Computed values

tetragonal MgC2 (magnesium carbide) (P4_2/mnm)
functional: HSE06
calculated electronic band gap: 3.77 eV

hexagonal TaNb2SnC2 (tantalum niobium tin carbide) (P-6m2), no spin
functional: r²SCAN
calculated electronic band gap: 0.00 eV

monoclinic BaCO3 (P21/m)
functional: r²SCAN
calculated electronic band gap: 5.00 eV

rhombohedral PrSmAl2O6 (praseodymium samarium aluminum oxide) (R32)
functional: HSE06
remark: 4f levels left out
calculated electronic band gap: 5.86 eV

tetragonal As4GaK4LiMg2 (I-42m)
functional: DD-r2SCANH with spin-orbit coupling
calculated electronic band gap: 2.27 eV

rhombohedral SrIn2Se2 (strontium indium selenide) (R-3m)
functional: HSE06
calculated electronic band gap: 1.02 eV

Mg3Te2I2 (P-3m1)
functional: HSE06
calculated electronic band gap: 2.48 eV

rhombohedral NaTaW3O12 (sodium tantalum tungsten oxide) (R-3c)
functional: HSE06
calculated electronic band gap: 4.44 eV